Calculated properties

We ran r2SCAN+rVV10 with HSE06 band edges on a B1 MgO(100)/B1 NaH(100) heterostructure and found that its valence band discontinuity ΔEv (positive if higher in MgO) is -0.924 eV and its conduction band discontinuity ΔEc (positive if higher in MgO) is 0.873 eV. When a tetragonal SnO2(100)/cubic ZnS(110) heterostructure is calculated with r2SCAN+rVV10 with HSE06 band edges, the valence band discontinuity ΔEv (positive if higher in SnO2) is -1.80 eV and the conduction band discontinuity ΔEc (positive if higher in SnO2) is -2.35 eV. We ran r2SCAN+rVV10 with HSE06 band edges on a cubic ZnS(100)/orthorhombic SrBi2Ta2O9(100) heterostructure and found that its valence band discontinuity ΔEv (positive if higher in ZnS) is 1.39 eV and its conduction band discontinuity ΔEc (positive if higher in ZnS) is 1.06 eV. We ran r2SCAN+rVV10 with HSE06 band edges on Pm-3m LaAlO3(100) on C2/c BiVO4(010) and found that its valence band discontinuity ΔEv (positive if higher in LaAlO3) is 0.169 eV and its conduction band discontinuity ΔEc (positive if higher in LaAlO3) is 1.90 eV. We ran r2SCAN+rVV10 with HSE06 band edges on a cubic AgBr(110)/tetragonal CuInSe2(110) heterostructure and found that its valence band discontinuity ΔEv (positive if higher in AgBr) is -0.756 eV and its conduction band discontinuity ΔEc (positive if higher in AgBr) is 0.446 eV. We ran r2SCAN+rVV10 with HSE06 band edges on an antifluorite K2S(111)/cubic BaS(100) heterostructure and found that its valence band discontinuity ΔEv (positive if higher in K2S) is 0.0520 eV and its conduction band discontinuity ΔEc (positive if higher in K2S) is 0.342 eV. When a γ-Li3PO4(110)/orthorhombic MgSiN2(120) heterostructure, fit 2 is calculated with r2SCAN+rVV10 with HSE06 band edges, the valence band discontinuity ΔEv (positive if higher in Li3PO4) is -2.17 eV and the conduction band discontinuity ΔEc (positive if higher in Li3PO4) is 0.209 eV. We ran r2SCAN+rVV10 with HSE06 band edges on a B1 MgO(100)/cubic InAs(110) heterostructure, fit 2 and found that its valence band discontinuity ΔEv (positive if higher in MgO) is -1.39 eV and its conduction band discontinuity ΔEc (positive if higher in MgO) is 5.02 eV.